Calculated properties

HSE gives orthorhombic ordered Ba0.5Sr0.5PbO2 in Cmmm (remark: doubtful: the cell and its end members may not have kept one structure) a mixing enthalpy with respect to Cmmm Ba3SrO4 and Cmmm Pb3SrO4 of -31.95 meV/atom.